Calculated properties

According to PBEsol, antimony incorporated on the zinc sublattice (site 1 of 2) in CdZnS2 (No. 156) (substituted fraction x = 1/8) (remark: doubtful: the moment doesn't fit the electron count, so bands are partly filled on this k-mesh) has a total magnetization of the cell of 0.779 μ_B and a largest on-site spin moment of 0.194 μ_B.
At the PBEsol level, a neutral titanium vacancy defect in rutile titania (simulation box of 24 atoms) shows a total magnetization of the cell of 3.999 μ_B and a largest on-site spin moment of 0.792 μ_B.
At the LDA level, Y substituting for Zr (site 2 of 2) in HfZr3O8 (I-42m) (16.7% Y) (remark: doubtful: the moment doesn't fit the electron count, so bands are partly filled on this k-mesh) shows a total magnetization of the cell of 0.505 μ_B and a largest on-site spin moment of 0.048 μ_B.
At the PW91 level, N substituting for O (next to 2 Zr) in Pb2ZrTiO6 (Amm2) (16.7% N) shows a total magnetization of the cell of 0.982 μ_B and a largest on-site spin moment of 0.681 μ_B.
At the rVV10 level, Hf substituting for Pa in PaCl5 (C2/c) (16.7% Hf) shows a total magnetization of the cell of 1 μ_B and a largest on-site spin moment of 0.373 μ_B.
At the LDA level, indium incorporated on the silicon sublattice in hafnium orthosilicate (No. 216) (substituted fraction x = 1/4) shows a total magnetization of the cell of 0.998 μ_B and a largest on-site spin moment of 0.100 μ_B.
At the HSE06 level, phosphorus incorporated on the silicon sublattice in Ge3Si (No. 164) (substituted fraction x = 1/8) (remark: doubtful) shows a total magnetization of the cell of 0.001 μ_B and a largest on-site spin moment of 0.000 μ_B.
According to PBEsol, a neutral indium-on-phosphorus antisite (next to 1 Ga and 3 In) in CuPt-ordered InGaP2 (simulation box of 28 atoms) (remark: doubtful) has a total magnetization of the cell of 0.119 μ_B and a largest on-site spin moment of 0.017 μ_B.
According to r2SCAN, a neutral Si vacancy (site 1 of 2) in TiSi3O8 (P2/m) (48-atom cell) (remark: doubtful: the moment doesn't fit the electron count, so bands are partly filled on this k-mesh) has a total magnetization of the cell of 3.871 μ_B and a largest on-site spin moment of 0.390 μ_B.
According to LDA, Pb substituting for In (site 1 of 3) in ScInN2 (P3m1) (1 in 9) (remark: doubtful) has a total magnetization of the cell of 0.001 μ_B and a largest on-site spin moment of 0.000 μ_B.
At the r2SCAN level, a neutral magnesium vacancy defect (site 1 of 2) in Mg5ZnO6 (No. 157) (simulation box of 36 atoms) shows a total magnetization of the cell of 2 μ_B and a largest on-site spin moment of 0.414 μ_B.
At the r2SCAN level, phosphorus incorporated on the sulfur sublattice (site 3 of 3) in Hf2S3Se (No. 156) (substituted fraction x = 1/12) (remark: doubtful) shows a total magnetization of the cell of 0.222 μ_B and a largest on-site spin moment of 0.047 μ_B.
At the r2SCAN level, a neutral silicon vacancy defect (site 1 of 2) in GeSi3O8 (No. 65) (simulation box of 24 atoms) shows a total magnetization of the cell of 3.969 μ_B and a largest on-site spin moment of 0.479 μ_B.
According to PBEsol, carbon incorporated on the nitrogen sublattice in strontium nitride chloride (No. 166) (biaxial ε∥ = +1% on (0001), doping level 1/7) has a total magnetization of the cell of 1 μ_B.
According to PBEsol, neutral boron in an interstitial position in manganese monosulfide (No. 166) (simulation box of 28 atoms) has a total magnetization of the cell of 3 μ_B and a largest on-site spin moment of 3.841 μ_B.
At the PBE level, a neutral gallium vacancy defect (site 2 of 2) in a sheet of InGaTe2 (simulation box of 36 atoms) (remark: doubtful) shows a total magnetization of the cell of 0.349 μ_B and a largest on-site spin moment of 0.007 μ_B.